Computed values

Calculations on C40 NbSi2 with SevenNet-0 (machine-learned potential) yield a frequency of the lowest Γ-point optical mode (negative values denote imaginary frequencies) of 104.8 cm^-1.

Calculations on Zr2Ti2AsSb in I4mm, #107 with r²SCAN yield a frequency of the lowest Γ-point optical mode (negative values denote imaginary frequencies) of 98.57 cm^-1.